Calculated properties

Calculations on the (110) surface of TiNbRu2 [P4/mmm] (10.8 Å film) with r2SCAN+D3(BJ)-ATM+SOC (remark: doubtful: it includes the strain energy of another functional's geometry) yield a surface energy of 2.67 J/m².
With r²SCAN, we obtain for Hf substituting for Sc (3-fold site) in Sc3C2Sb [P63/mmc] (1 in 18) (remark: doubtful: the cells may differ in a second way, such as a distortion that only some of them made, so their differences needn't come from the stated change) a substitution energy of -1.36 eV.
With PET-MAD-S 1.6 (machine-learned potential), we obtain for neutral antisite Al on the Ta sublattice in hexagonal TaIrAl [P-62m, hexagonal] (pure-element reservoirs, 27-atom supercell) a formation energy of -0.21 eV.
With r2SCAN+D3(BJ), we obtain for a sheet of monoclinic NaAlP2Se6 [C2, monoclinic] (2-layer stack) an electron affinity of 3.83 eV.
With PET-MAD-S 1.6 (machine-learned potential), we obtain for trigonal Ta10Ge7 (11-20) [P-31m, trigonal] (7.7 Å thin film) a surface energy of 2.14 J/m².
With HISS, we obtain for LaRhGa3 [I4mm] a density of states within about 0.4 eV of the Fermi level of 0.443 states/eV per atom.
Calculations on tetragonal Na2MgSnSe4 (100) [I-4, tetragonal] (17.2 Å thin film) with LDA (remark: doubtful: it includes the strain energy of another functional's geometry) yield a surface energy of 0.41 J/m².
With r²SCAN, we obtain for Al incorporated on the Ge sublattice (site 2 of 3) in orthorhombic Y2AgNi3Ge4 [C222, orthorhombic] (1/12 substitution) a density of states within about 0.4 eV of the Fermi level of 0.443 states/eV per atom.
With MACE-MPA-0 (machine-learned potential), we obtain for Sc4Cu3Ag3 [Amm2] a formation energy of -0.24 eV per atom.
Calculations on P incorporated on the Si sublattice in tetragonal SiGe [P4122, tetragonal] (1/32 substitution) with r²SCAN yield a lattice constant a of 5.542 Å, a lattice constant c of 5.544 Å, a mean distance from the doped site to its 4 nearest neighbours of 2.381 Å and a change in volume per atom of -0.319 %.
Calculations on rhombohedral V2CAs2 [R-3m, rhombohedral] with HSE06+D3(BJ) yield a density of states within about 0.2 eV of the Fermi level of 0.379 states/eV per atom.
With HSE06+D3(BJ), we obtain for a neutral native Se interstitial in monoclinic InGa5Se5S [Cm, monoclinic] (pure-element reservoirs, 36-atom supercell) (remark: doubtful: it includes the strain energy of another functional's geometry) a formation energy of 1.99 eV.
Calculations on monoclinic Mg8NiPd5Cu2 [P2/m, monoclinic] with MACE-MPA-0 (machine-learned potential) yield a formation energy of -0.50 eV per atom.
Calculations on Hg incorporated on the In sublattice in cubic ZnIn2 [Fm-3m, cubic] (1/16 substitution) with HSE06 (remark: doubtful) yield a density of states within about 0.4 eV of the Fermi level of 0.313 states/eV per atom.
Calculations on trigonal SrBeSbH [P3m1, trigonal] with r²SCAN yield a lattice constant a of 4.238 Å and a lattice constant c of 4.930 Å.
Calculations on a neutral Zn vacancy (next to 2 Se and 2 Te) in orthorhombic Zn4Se3Te [Amm2, orthorhombic] (32-atom simulation cell) with r²SCAN yield a mean outward shift of the defect site's first shell of neighbours of -0.163 Å and a largest shift of a host atom of 0.226 Å.